compound	space group	system	method	volume per atom [Å³ per atom]
Cu2PbGeS2Se2	C2	-	HSE06 hybrid DFT	22.9
In2B2PAs3	Cm	(010) biaxial strain, ε = +1.5%	GAM	20.7
Sc2S2Te	Immm	-	TM	24.6
ScGaAl2N4	Cmmm	pressure: 6 GPa	r2SCAN meta-GGA	9.2
LaIr2Ga2	I4/mmm	-	rev-vdW-DF2	19.0
AgZn2GaS2Se2	Cm	-	r2SCAN meta-GGA	22.2
SnGe2C4Si	Ama2	-	HSE06 hybrid DFT	12.4
Li2SnF6	P321	+2% biaxial strain in the (10-10) plane	MACE-MPA-0 (machine-learned potential)	12.6
Eu2STe	P4/mmm	under uniaxial strain of +2% in the [100] direction	SevenNet-l3i5 (machine-learned potential)	31.1
YPt5	Cm	-	DFT (PBEsol)	17.0
Ga2Al4P3Sb3	P-4m2	P-4m2 ordering, 44% unlike pairs	PET-MAD-S 1.6 (machine-learned potential)	24.6
PbGe2Si5	Pmm2	pressure: 4 GPa	PET-OMat-S (machine-learned potential)	22.2
CaCoRuGe2	C2	-	DFT (PBEsol)	16.8
TiTa2Mo5	I4/mmm	under uniaxial strain of +0.8% in the [110] direction	DFT (PBEsol)	15.8
ZnLuAlTe4	I-4	-	r2SCAN meta-GGA	34.7
V2ReS6	Cm	under uniaxial strain of -0.75% in the [010] direction	r2SCAN+D3(BJ)	16.8